Relaxed structures from a DFT study of a neutral Sb atom on N's site in clean GaN(0001)-2×2 with Ga adatoms

They can include metastable forms and reference structures, such as a clean host or a free molecule. Learned potentials proposed many of the starting structures, and made any amorphous part.

A slab (B3F9Ga63H9N59Sb), relaxed in r2SCAN+rVV10 with the first 45 atoms held:
144
Lattice="11.0051 0 0 -5.5026 9.5307 0 0 0 27.5" pbc="T T F"
F 0.544 0.077 6
F 2.546 1.078 6
F 7.915 2.021 6
F 6.047 3.254 6
F 8.049 4.255 6
F 2.412 5.198 6
F 0.545 6.431 6
F 2.546 7.432 6
F -3.091 8.375 6
B 1.834 0 6.457
B 7.337 3.177 6.457
B 1.834 6.354 6.457
H 7.337 0 6.987
H -0.917 1.588 6.987
H 4.586 1.588 6.987
H 1.834 3.177 6.987
H -0.917 4.765 6.987
H 4.585 4.765 6.987
H -3.668 6.354 6.987
H -0.917 7.942 6.987
H 4.585 7.942 6.987
N 1.834 0 7.997
N 7.337 0 7.997
N -0.917 1.588 7.997
N 4.586 1.588 7.997
N 1.834 3.177 7.997
N 7.337 3.177 7.997
N -0.917 4.765 7.997
N 4.585 4.765 7.997
N -3.668 6.354 7.997
N 1.834 6.354 7.997
N -0.917 7.942 7.997
N 4.585 7.942 7.997
Ga 3.668 0 8.635
Ga 9.171 0 8.635
Ga 0.917 1.588 8.635
Ga 6.42 1.588 8.635
Ga -1.834 3.177 8.635
Ga 3.668 3.177 8.635
Ga 0.917 4.765 8.635
Ga 6.42 4.765 8.635
Ga -1.834 6.354 8.635
Ga 3.668 6.354 8.635
Ga -4.585 7.942 8.635
Ga 0.917 7.942 8.635
N 3.677 0.001 10.579
N 9.168 0.001 10.571
N 0.915 1.595 10.579
N 6.416 1.583 10.578
N -1.83 3.176 10.579
N 3.669 3.175 10.569
N 0.917 4.759 10.58
N 6.415 4.767 10.576
N -1.833 6.356 10.569
N 3.675 6.352 10.577
N 6.416 7.937 10.577
N 0.914 7.951 10.578
Ga 1.836 0 11.212
Ga 7.332 0.004 11.236
Ga -0.915 1.59 11.23
Ga 4.588 1.589 11.232
Ga 1.837 3.175 11.233
Ga 7.334 3.173 11.218
Ga -0.917 4.764 11.223
Ga 4.585 4.764 11.23
Ga 1.834 6.358 11.212
Ga 7.333 6.35 11.221
Ga -0.914 7.946 11.234
Ga 4.584 7.941 11.225
N 1.838 -0.001 13.161
N 7.332 0.009 13.18
N -0.914 1.587 13.172
N 4.588 1.594 13.173
N 1.843 3.175 13.177
N 7.332 3.169 13.169
N -0.919 4.766 13.161
N 4.583 4.759 13.168
N 7.334 6.345 13.157
N 1.834 6.363 13.16
N -0.912 7.947 13.178
N 4.58 7.942 13.163
Ga 3.672 0.012 13.816
Ga 0.923 1.585 13.817
Ga 6.409 1.591 13.845
Ga 3.679 3.173 13.84
Ga 9.167 3.179 13.805
Ga 0.919 4.772 13.793
Ga 6.415 4.759 13.817
Ga 3.669 6.347 13.811
Ga -1.841 6.355 13.8
Ga 0.924 7.949 13.831
Ga 6.419 7.935 13.795
Ga 3.666 9.528 13.81
N 0.918 4.779 15.731
N 3.671 6.341 15.748
N -1.848 6.357 15.735
N 6.415 7.92 15.727
N 3.673 0.017 15.76
N 0.926 1.581 15.773
N 6.394 1.595 15.804
N -1.833 3.184 15.75
N 3.682 3.171 15.786
N 6.411 4.752 15.755
N 0.931 7.963 15.794
N 3.667 9.529 15.751
Ga 7.36 0.048 16.439
Ga 10.073 1.585 16.367
Ga 1.849 3.209 16.384
Ga 7.334 3.18 16.416
Ga -0.911 4.787 16.374
Ga 1.851 6.34 16.39
Ga 7.323 6.336 16.402
Ga -0.944 7.947 16.373
Ga 4.588 7.929 16.395
Ga -3.658 9.48 16.376
Ga 4.561 1.588 16.536
Ga 4.587 4.763 16.454
N -0.901 1.575 18.341
N 1.745 3.234 18.316
N 7.431 3.189 18.338
N -0.891 4.822 18.305
N 7.324 6.314 18.329
N -0.917 7.89 18.305
N 4.588 7.916 18.293
N -3.745 9.434 18.316
N 4.595 4.823 18.382
N 1.835 6.361 18.355
N 1.945 9.529 18.422
Ga 0.966 1.566 18.619
Ga 0.918 7.973 18.652
Ga -1.717 3.206 18.942
Ga 6.416 4.74 19.032
Ga 0.907 4.818 19.146
Ga -1.885 6.351 19.075
Ga 3.654 6.387 19.128
Ga 6.384 7.841 19.107
Ga 3.782 9.504 19.162
Sb 4.493 1.579 19.325
Ga 6.997 1.586 19.506
Ga 3.294 3.792 19.501
Ga -2.199 8.906 19.458
Ga 7.644 3.521 20.916
Ga -0.946 4.904 20.908
Ga 4.601 7.909 20.86

A slab (B3F9Ga63H9N59Sb), relaxed in r2SCAN+rVV10 with the first 45 atoms held:
144
Lattice="11.0051 0 0 -5.5026 9.5307 0 0 0 27.5" pbc="T T F"
F 0.544 0.077 6
F 2.546 1.078 6
F 7.915 2.021 6
F 6.047 3.254 6
F 8.049 4.255 6
F 2.412 5.198 6
F 0.545 6.431 6
F 2.546 7.432 6
F -3.091 8.375 6
B 1.834 0 6.457
B 7.337 3.177 6.457
B 1.834 6.354 6.457
H 7.337 0 6.987
H -0.917 1.588 6.987
H 4.586 1.588 6.987
H 1.834 3.177 6.987
H -0.917 4.765 6.987
H 4.585 4.765 6.987
H -3.668 6.354 6.987
H -0.917 7.942 6.987
H 4.585 7.942 6.987
N 1.834 0 7.997
N 7.337 0 7.997
N -0.917 1.588 7.997
N 4.586 1.588 7.997
N 1.834 3.177 7.997
N 7.337 3.177 7.997
N -0.917 4.765 7.997
N 4.585 4.765 7.997
N -3.668 6.354 7.997
N 1.834 6.354 7.997
N -0.917 7.942 7.997
N 4.585 7.942 7.997
Ga 3.668 0 8.635
Ga 9.171 0 8.635
Ga 0.917 1.588 8.635
Ga 6.42 1.588 8.635
Ga -1.834 3.177 8.635
Ga 3.668 3.177 8.635
Ga 0.917 4.765 8.635
Ga 6.42 4.765 8.635
Ga -1.834 6.354 8.635
Ga 3.668 6.354 8.635
Ga -4.585 7.942 8.635
Ga 0.917 7.942 8.635
N 3.676 0.002 10.58
N 9.168 0 10.571
N 0.917 1.595 10.579
N 6.414 1.581 10.578
N -1.829 3.175 10.578
N 3.669 3.175 10.569
N 0.919 4.759 10.58
N 6.413 4.768 10.575
N -1.832 6.358 10.569
N 3.675 6.352 10.577
N 6.415 7.94 10.577
N 0.914 7.95 10.578
Ga 1.836 0.001 11.216
Ga 7.332 0.002 11.235
Ga -0.913 1.587 11.227
Ga 4.586 1.59 11.234
Ga 1.838 3.175 11.235
Ga 7.332 3.173 11.214
Ga -0.915 4.764 11.219
Ga 4.583 4.763 11.232
Ga 1.835 6.359 11.214
Ga 7.332 6.351 11.218
Ga -0.912 7.948 11.234
Ga 4.584 7.94 11.228
N 7.331 6.348 13.15
N 1.839 0.001 13.168
N 7.333 0.005 13.18
N -0.909 1.582 13.168
N 4.583 1.595 13.176
N 1.846 3.174 13.181
N 7.328 3.169 13.161
N -0.917 4.767 13.155
N 4.578 4.757 13.171
N 1.834 6.365 13.162
N 4.579 7.94 13.167
N -0.909 7.95 13.179
Ga 3.673 0.012 13.823
Ga 0.924 1.588 13.824
Ga 6.408 1.588 13.837
Ga 9.166 3.175 13.788
Ga 0.922 4.772 13.792
Ga 6.414 4.762 13.811
Ga 3.667 6.346 13.817
Ga -1.843 6.357 13.789
Ga 0.926 7.948 13.839
Ga 6.419 7.936 13.797
Ga 3.666 9.529 13.812
Ga 3.679 3.173 13.852
N 9.169 3.176 15.72
N 0.923 4.779 15.727
N 6.409 4.759 15.744
N -1.853 6.36 15.716
N 6.415 7.924 15.729
N 3.675 0.014 15.773
N 9.169 0.001 15.752
N 0.93 1.59 15.788
N 6.391 1.586 15.789
N 3.684 3.169 15.809
N 3.669 6.34 15.757
N 0.933 7.959 15.808
Ga -0.921 4.78 16.341
Ga 7.36 0.053 16.446
Ga 10.068 1.594 16.367
Ga 1.846 3.22 16.4
Ga 7.331 3.178 16.391
Ga 1.851 6.334 16.408
Ga 7.326 6.335 16.405
Ga -0.945 7.933 16.374
Ga 4.587 7.933 16.391
Ga -3.66 9.483 16.377
Ga 4.575 1.581 16.542
Ga 4.598 4.768 16.46
N -0.914 4.807 18.238
N -0.903 1.591 18.337
N 7.413 3.191 18.284
N 7.328 6.323 18.328
N -0.917 7.858 18.31
N 4.587 7.923 18.289
N -3.743 9.447 18.326
N 7.442 0.014 18.431
N 1.743 3.259 18.36
N 4.613 4.835 18.395
N 1.831 6.349 18.385
Ga 0.955 1.579 18.636
Ga 0.925 7.98 18.664
Ga -1.755 3.228 18.958
Ga 6.459 4.724 19.063
Ga -1.879 6.291 19.096
Ga 3.661 6.396 19.14
Ga 6.38 7.834 19.106
Ga 3.782 9.516 19.136
Ga 0.815 4.835 19.153
Sb 4.574 1.554 19.38
Ga 3.347 3.734 19.408
Ga -2.17 8.922 19.375
Ga 7.089 1.666 19.546
Ga 4.599 7.937 20.851
Ga -0.979 4.831 21.001
Ga 7.734 3.66 21.08

A slab (B3F9Ga63H9N59Sb), relaxed in r2SCAN+rVV10 with the first 45 atoms held:
144
Lattice="11.0051 0 0 -5.5026 9.5307 0 0 0 27.5" pbc="T T F"
F 0.544 0.077 6
F 2.546 1.078 6
F 7.915 2.021 6
F 6.047 3.254 6
F 8.049 4.255 6
F 2.412 5.198 6
F 0.545 6.431 6
F 2.546 7.432 6
F -3.091 8.375 6
B 1.834 0 6.457
B 7.337 3.177 6.457
B 1.834 6.354 6.457
H 7.337 0 6.987
H -0.917 1.588 6.987
H 4.586 1.588 6.987
H 1.834 3.177 6.987
H -0.917 4.765 6.987
H 4.585 4.765 6.987
H -3.668 6.354 6.987
H -0.917 7.942 6.987
H 4.585 7.942 6.987
N 1.834 0 7.997
N 7.337 0 7.997
N -0.917 1.588 7.997
N 4.586 1.588 7.997
N 1.834 3.177 7.997
N 7.337 3.177 7.997
N -0.917 4.765 7.997
N 4.585 4.765 7.997
N -3.668 6.354 7.997
N 1.834 6.354 7.997
N -0.917 7.942 7.997
N 4.585 7.942 7.997
Ga 3.668 0 8.635
Ga 9.171 0 8.635
Ga 0.917 1.588 8.635
Ga 6.42 1.588 8.635
Ga -1.834 3.177 8.635
Ga 3.668 3.177 8.635
Ga 0.917 4.765 8.635
Ga 6.42 4.765 8.635
Ga -1.834 6.354 8.635
Ga 3.668 6.354 8.635
Ga -4.585 7.942 8.635
Ga 0.917 7.942 8.635
N 3.677 0.002 10.576
N 9.17 0 10.57
N 0.916 1.598 10.574
N 6.416 1.584 10.58
N -1.827 3.18 10.576
N 3.666 3.178 10.571
N 0.916 4.758 10.579
N 6.413 4.769 10.578
N 3.672 6.349 10.579
N -1.833 6.354 10.572
N 0.914 7.944 10.578
N 6.417 7.936 10.579
Ga 1.836 0.005 11.206
Ga -0.913 1.594 11.222
Ga 4.583 1.592 11.232
Ga 1.834 3.178 11.239
Ga 7.339 3.179 11.212
Ga -0.911 4.764 11.232
Ga 4.584 4.763 11.236
Ga 7.335 6.349 11.227
Ga 1.832 6.351 11.219
Ga -0.916 7.947 11.229
Ga 4.583 7.936 11.224
Ga 1.829 9.528 11.227
N 1.838 0.011 13.149
N -0.91 1.596 13.158
N 4.58 1.599 13.172
N 1.836 3.178 13.182
N 7.343 3.181 13.161
N -0.907 4.767 13.172
N 4.581 4.758 13.18
N 1.831 6.347 13.171
N 7.336 6.344 13.169
N -0.917 7.948 13.17
N 4.579 7.933 13.163
N 1.828 9.524 13.169
Ga 3.665 0.01 13.816
Ga 9.177 0.009 13.782
Ga 0.919 1.589 13.827
Ga 6.417 1.595 13.797
Ga -1.827 3.181 13.816
Ga 3.66 3.177 13.849
Ga 0.922 4.76 13.844
Ga 6.413 4.755 13.823
Ga 3.66 6.342 13.823
Ga -1.828 6.354 13.802
Ga 0.914 7.93 13.823
Ga -4.58 7.953 13.778
N 9.184 0.013 15.708
N 6.425 1.595 15.733
N -1.832 6.361 15.736
N -4.58 7.96 15.705
N 3.667 0.022 15.758
N 0.914 1.583 15.769
N -1.815 3.186 15.758
N 3.654 3.176 15.796
N 6.407 4.747 15.784
N 0.924 4.753 15.793
N 3.656 6.333 15.778
N 0.908 7.922 15.784
Ga 7.358 0.01 16.324
Ga -3.671 6.378 16.324
Ga 4.59 7.95 16.322
Ga 1.833 0.004 16.422
Ga -0.913 1.59 16.421
Ga 4.6 1.602 16.438
Ga 7.367 3.149 16.391
Ga -0.912 4.785 16.438
Ga -0.956 7.955 16.391
Ga 1.818 3.15 16.509
Ga 4.56 4.747 16.457
Ga 1.83 6.322 16.457
N 4.589 7.948 18.214
N 4.703 1.593 18.333
N -0.971 4.869 18.333
N 7.32 6.377 18.256
N 1.863 9.528 18.256
N 9.984 1.554 18.352
N 7.403 3.151 18.367
N -0.972 7.987 18.367
N -3.646 9.423 18.352
N 4.651 4.814 18.454
N 1.843 6.434 18.454
Ga 6.519 4.765 18.731
Ga 0.867 8.028 18.731
Ga 6.413 7.862 19.006
Ga 3.602 9.485 19.005
Ga 3.663 0.096 19.055
Ga 6.554 1.539 19.103
Ga -1.748 3.22 19.056
Ga -1.944 6.445 19.102
Ga 3.71 6.426 19.053
Sb 1.805 3.127 19.171
Ga 0.562 0.973 19.387
Ga 4.258 3.176 19.556
Ga 0.622 5.275 19.557
Ga 4.706 8.152 20.745
Ga 4.983 1.227 20.906
Ga -1.43 4.928 20.906

A slab (B3F9Ga63H9N59Sb), relaxed in r2SCAN+rVV10 with the first 45 atoms held:
144
Lattice="11.0051 0 0 -5.5026 9.5307 0 0 0 27.5" pbc="T T F"
F 0.544 0.077 6
F 2.546 1.078 6
F 7.915 2.021 6
F 6.047 3.254 6
F 8.049 4.255 6
F 2.412 5.198 6
F 0.545 6.431 6
F 2.546 7.432 6
F -3.091 8.375 6
B 1.834 0 6.457
B 7.337 3.177 6.457
B 1.834 6.354 6.457
H 7.337 0 6.987
H -0.917 1.588 6.987
H 4.586 1.588 6.987
H 1.834 3.177 6.987
H -0.917 4.765 6.987
H 4.585 4.765 6.987
H -3.668 6.354 6.987
H -0.917 7.942 6.987
H 4.585 7.942 6.987
N 1.834 0 7.997
N 7.337 0 7.997
N -0.917 1.588 7.997
N 4.586 1.588 7.997
N 1.834 3.177 7.997
N 7.337 3.177 7.997
N -0.917 4.765 7.997
N 4.585 4.765 7.997
N -3.668 6.354 7.997
N 1.834 6.354 7.997
N -0.917 7.942 7.997
N 4.585 7.942 7.997
Ga 3.668 0 8.635
Ga 9.171 0 8.635
Ga 0.917 1.588 8.635
Ga 6.42 1.588 8.635
Ga -1.834 3.177 8.635
Ga 3.668 3.177 8.635
Ga 0.917 4.765 8.635
Ga 6.42 4.765 8.635
Ga -1.834 6.354 8.635
Ga 3.668 6.354 8.635
Ga -4.585 7.942 8.635
Ga 0.917 7.942 8.635
N 9.171 0.001 10.579
N 0.9 1.575 10.566
N 6.44 1.579 10.571
N -1.83 3.176 10.589
N 3.668 3.178 10.579
N 0.9 4.779 10.57
N 6.439 4.774 10.566
N -1.835 6.354 10.579
N 3.665 6.375 10.57
N 0.915 7.945 10.586
N 6.418 7.938 10.589
N -1.836 9.509 10.571
Ga 1.833 0.004 11.236
Ga 4.609 1.548 11.175
Ga 10.083 1.59 11.248
Ga 1.784 3.175 11.173
Ga 7.334 3.179 11.236
Ga -0.924 4.764 11.247
Ga 4.612 4.808 11.173
Ga -3.667 6.358 11.248
Ga 1.834 6.354 11.238
Ga -0.909 7.936 11.247
Ga 4.59 7.948 11.247
Ga 1.836 9.521 11.247
N 4.618 1.532 13.093
N 1.761 3.174 13.089
N 4.625 4.827 13.089
N 1.841 0.022 13.2
N 10.083 1.592 13.195
N 7.314 3.182 13.2
N -0.928 4.762 13.192
N 1.842 6.341 13.203
N -3.669 6.36 13.195
N -0.902 7.932 13.194
N 4.594 7.95 13.192
N 1.835 9.512 13.194
Ga 3.664 3.185 13.451
Ga 9.172 0.001 13.833
Ga 6.418 1.574 13.843
Ga 9.152 3.175 13.846
Ga 0.91 4.752 13.85
Ga -1.836 6.354 13.833
Ga 3.684 6.354 13.85
Ga -4.574 7.958 13.846
Ga -1.82 9.525 13.843
Ga 0.91 1.604 13.873
Ga 6.41 4.78 13.874
Ga 0.927 7.925 13.874
N 9.177 0.006 15.768
N 6.529 1.506 15.794
Sb 3.671 3.173 15.837
N 9.127 3.172 15.792
N 0.805 4.812 15.803
N -1.843 6.351 15.768
N 3.684 6.475 15.804
N -4.56 7.978 15.792
N -1.818 9.395 15.794
N 0.81 1.555 15.857
N 6.503 4.842 15.857
N 0.937 7.908 15.857
Ga 1.867 0.011 16.476
Ga 9.987 1.581 16.468
Ga 7.31 3.154 16.476
Ga -1.01 4.777 16.451
Ga 1.869 6.293 16.481
Ga -3.611 6.438 16.468
Ga -0.916 7.85 16.471
Ga 4.622 8.029 16.451
Ga 1.913 9.484 16.471
Ga 4.794 1.226 16.605
Ga 1.453 3.217 16.675
Ga 4.741 5.116 16.675
N -0.92 4.755 18.333
N 4.596 7.939 18.333
N 4.628 1.515 18.447
N 10.04 1.579 18.441
N -3.636 6.39 18.441
N 7.347 3.137 18.462
N 1.868 6.296 18.474
N -0.927 7.917 18.454
N -3.638 9.502 18.462
N 1.862 9.527 18.454
N 1.764 3.172 18.642
N 4.625 4.824 18.642
Ga 0.934 7.914 18.773
Ga 0.88 1.528 18.884
Ga 6.491 4.768 18.885
Ga 3.695 3.131 19.236
Ga -1.817 3.19 19.188
Ga -1.822 6.332 19.216
Ga 6.399 7.934 19.188
Ga 3.682 9.51 19.216
Ga 6.443 1.561 19.278
Ga 0.855 4.792 19.305
Ga 3.676 6.421 19.304
Ga -1.821 9.497 19.277
Ga 4.613 1.54 20.928
Ga -1.008 4.766 20.891
Ga 4.629 8.021 20.891

A slab (B3F9Ga63H9N59Sb), relaxed in r2SCAN+rVV10 with the first 45 atoms held:
144
Lattice="11.0051 0 0 -5.5026 9.5307 0 0 0 27.5" pbc="T T F"
F 0.544 0.077 6
F 2.546 1.078 6
F 7.915 2.021 6
F 6.047 3.254 6
F 8.049 4.255 6
F 2.412 5.198 6
F 0.545 6.431 6
F 2.546 7.432 6
F -3.091 8.375 6
B 1.834 0 6.457
B 7.337 3.177 6.457
B 1.834 6.354 6.457
H 7.337 0 6.987
H -0.917 1.588 6.987
H 4.586 1.588 6.987
H 1.834 3.177 6.987
H -0.917 4.765 6.987
H 4.585 4.765 6.987
H -3.668 6.354 6.987
H -0.917 7.942 6.987
H 4.585 7.942 6.987
N 1.834 0 7.997
N 7.337 0 7.997
N -0.917 1.588 7.997
N 4.586 1.588 7.997
N 1.834 3.177 7.997
N 7.337 3.177 7.997
N -0.917 4.765 7.997
N 4.585 4.765 7.997
N -3.668 6.354 7.997
N 1.834 6.354 7.997
N -0.917 7.942 7.997
N 4.585 7.942 7.997
Ga 3.668 0 8.635
Ga 9.171 0 8.635
Ga 0.917 1.588 8.635
Ga 6.42 1.588 8.635
Ga -1.834 3.177 8.635
Ga 3.668 3.177 8.635
Ga 0.917 4.765 8.635
Ga 6.42 4.765 8.635
Ga -1.834 6.354 8.635
Ga 3.668 6.354 8.635
Ga -4.585 7.942 8.635
Ga 0.917 7.942 8.635
N 0.914 1.594 10.588
N 6.415 1.583 10.589
N -1.842 3.196 10.569
N 3.691 3.18 10.561
N 0.905 4.781 10.569
N 6.416 4.771 10.584
N -1.833 6.352 10.581
N 3.676 6.356 10.589
N 0.914 7.948 10.584
N 6.408 7.915 10.569
N -1.804 9.528 10.569
N 3.654 9.513 10.561
Ga 10.039 1.59 11.17
Ga 1.857 3.219 11.17
Ga 7.327 3.179 11.232
Ga 4.593 4.774 11.249
Ga 7.338 6.345 11.248
Ga 1.837 6.363 11.232
Ga -0.91 7.937 11.248
Ga -3.644 9.489 11.153
Ga 1.823 9.529 11.249
Ga 4.585 1.587 11.253
Ga -0.916 4.763 11.254
Ga 4.587 7.942 11.253
N 10.023 1.587 13.09
N 1.868 3.232 13.09
N -3.635 9.473 13.08
N 7.326 0 13.194
N 4.564 1.589 13.207
N 7.324 3.176 13.185
N -0.907 4.748 13.207
N 4.591 4.775 13.194
N -3.66 6.343 13.193
N 1.841 6.364 13.185
N -0.912 7.93 13.193
N 4.596 7.962 13.207
Ga 0.919 1.586 13.421
Ga 6.406 1.59 13.847
Ga 3.674 6.366 13.847
Ga 9.16 0.015 13.857
Ga 3.66 3.194 13.857
Ga 9.158 3.161 13.852
Ga 0.938 4.769 13.852
Ga 6.421 4.764 13.853
Ga -1.827 6.341 13.851
Ga -4.565 7.941 13.852
Ga 0.918 7.94 13.853
Ga -1.844 9.513 13.852
Sb 0.918 1.588 15.831
N 6.386 1.588 15.792
N 9.061 3.209 15.801
N 3.751 3.255 15.805
N 6.42 4.765 15.817
N 0.944 4.877 15.801
N -1.817 6.324 15.795
N 3.685 6.383 15.792
N 6.447 7.831 15.801
N 0.917 7.942 15.817
N -1.752 9.452 15.802
N 3.559 9.498 15.804
Ga 7.265 0.008 16.466
Ga 4.55 1.588 16.464
Ga 7.266 3.168 16.466
Ga -0.899 4.734 16.464
Ga 4.614 4.831 16.466
Ga -3.626 6.296 16.466
Ga 1.877 6.411 16.466
Ga -0.888 7.877 16.466
Ga 4.604 7.973 16.464
Ga 9.674 1.588 16.676
Ga 2.041 3.536 16.676
Ga -3.461 9.171 16.677
N 4.566 1.588 18.344
N -0.907 4.748 18.344
N 4.596 7.958 18.344
N 7.343 0.019 18.446
N 7.343 3.157 18.446
N 4.566 4.77 18.446
N 1.848 6.338 18.446
N -3.655 6.368 18.446
N -0.936 7.938 18.446
N 9.981 1.588 18.616
N 1.888 3.27 18.616
N -3.614 9.436 18.616
Ga 0.918 1.588 18.657
Ga 6.42 4.765 18.802
Ga 0.918 7.942 18.802
Ga 6.403 1.588 19.198
Ga -1.825 6.339 19.195
Ga 3.677 6.368 19.197
Ga 3.73 0.014 19.285
Ga -1.852 3.237 19.285
Ga 3.73 3.162 19.284
Ga 0.874 4.811 19.286
Ga 6.377 7.896 19.286
Ga 3.651 9.47 19.284
Ga 4.676 1.588 20.902
Ga -0.963 4.844 20.902
Ga 4.539 7.863 20.902

A slab (B3F9Ga63H9N59Sb), relaxed in r2SCAN+rVV10 with the first 45 atoms held:
144
Lattice="11.0051 0 0 -5.5026 9.5307 0 0 0 27.5" pbc="T T F"
F 0.544 0.077 6
F 2.546 1.078 6
F 7.915 2.021 6
F 6.047 3.254 6
F 8.049 4.255 6
F 2.412 5.198 6
F 0.545 6.431 6
F 2.546 7.432 6
F -3.091 8.375 6
B 1.834 0 6.457
B 7.337 3.177 6.457
B 1.834 6.354 6.457
H 7.337 0 6.987
H -0.917 1.588 6.987
H 4.586 1.588 6.987
H 1.834 3.177 6.987
H -0.917 4.765 6.987
H 4.585 4.765 6.987
H -3.668 6.354 6.987
H -0.917 7.942 6.987
H 4.585 7.942 6.987
N 1.834 0 7.997
N 7.337 0 7.997
N -0.917 1.588 7.997
N 4.586 1.588 7.997
N 1.834 3.177 7.997
N 7.337 3.177 7.997
N -0.917 4.765 7.997
N 4.585 4.765 7.997
N -3.668 6.354 7.997
N 1.834 6.354 7.997
N -0.917 7.942 7.997
N 4.585 7.942 7.997
Ga 3.668 0 8.635
Ga 9.171 0 8.635
Ga 0.917 1.588 8.635
Ga 6.42 1.588 8.635
Ga -1.834 3.177 8.635
Ga 3.668 3.177 8.635
Ga 0.917 4.765 8.635
Ga 6.42 4.765 8.635
Ga -1.834 6.354 8.635
Ga 3.668 6.354 8.635
Ga -4.585 7.942 8.635
Ga 0.917 7.942 8.635
N 6.481 1.58 10.533
N 3.638 3.23 10.525
N -1.857 9.474 10.533
N 9.183 0.003 10.584
N 0.931 1.593 10.604
N -1.816 3.171 10.592
N 0.913 4.77 10.593
N 6.409 4.755 10.604
N -1.843 6.345 10.584
N 3.666 6.36 10.593
N 6.416 7.923 10.592
N 0.907 7.96 10.603
Ga 4.587 1.586 10.92
Ga -0.916 4.763 11.245
Ga 1.828 6.366 11.247
Ga 4.587 7.94 11.246
Ga -0.9 1.589 11.264
Ga 1.827 3.189 11.27
Ga 7.352 3.174 11.254
Ga 4.579 4.777 11.27
Ga 7.328 6.339 11.263
Ga -0.923 7.93 11.27
Ga -3.674 9.516 11.254
Ga 1.848 9.53 11.27
N -0.878 1.587 13.223
N 1.73 3.249 13.229
N 7.453 3.231 13.22
N -0.917 4.766 13.193
N 4.575 4.892 13.229
N 7.319 6.319 13.224
N 1.815 6.387 13.215
N -0.927 7.813 13.228
N 4.585 7.943 13.193
N -3.773 9.457 13.22
N 1.951 9.475 13.228
Sb 4.585 1.59 13.276
Ga 0.95 1.586 13.908
Ga -1.748 3.19 13.876
Ga 6.406 4.736 13.908
Ga 0.863 4.835 13.875
Ga -1.865 6.271 13.88
Ga 3.636 6.436 13.876
Ga 6.365 7.875 13.876
Ga 0.903 7.967 13.907
Ga 3.756 9.516 13.88
Ga 6.826 1.589 14.031
Ga 3.465 3.529 14.038
Ga -2.038 9.179 14.031
N 9.188 0.002 15.829
N -1.817 3.174 15.826
N 0.911 4.781 15.826
N -1.844 6.34 15.829
N 3.658 6.367 15.827
N 6.414 7.926 15.826
N 0.929 1.587 15.891
N 6.515 1.588 15.941
N 3.621 3.259 15.945
N 6.415 4.755 15.891
N 0.912 7.951 15.892
N -1.881 9.448 15.941
Ga 4.586 1.587 16.432
Ga 10.068 1.588 16.503
Ga -0.916 4.765 16.495
Ga 1.845 6.335 16.504
Ga -3.658 6.371 16.504
Ga 4.586 7.941 16.495
Ga 1.806 3.216 16.559
Ga 7.385 3.18 16.559
Ga 4.566 4.809 16.558
Ga -0.937 7.898 16.558
Ga -3.695 9.49 16.558
Ga 1.882 9.526 16.558
N 4.586 1.587 18.322
N -0.916 4.764 18.368
N 4.586 7.941 18.368
N 7.362 0.006 18.523
N 10.054 1.588 18.48
N 1.827 3.201 18.524
N 7.362 3.169 18.523
N 4.568 4.783 18.524
N 1.852 6.323 18.48
N -3.651 6.383 18.48
N -0.934 7.923 18.523
N -3.674 9.505 18.523
Ga 0.904 1.587 18.846
Ga 6.427 4.776 18.846
Ga 0.925 7.929 18.845
Ga 3.686 0.028 19.224
Ga 6.387 1.588 19.225
Ga 3.686 3.148 19.221
Ga -1.807 3.197 19.256
Ga 0.886 4.777 19.258
Ga -1.828 6.32 19.255
Ga 3.674 6.387 19.257
Ga 6.389 7.93 19.257
Ga 3.696 9.509 19.255
Ga 4.585 1.589 20.877
Ga -0.918 4.765 20.911
Ga 4.585 7.943 20.911
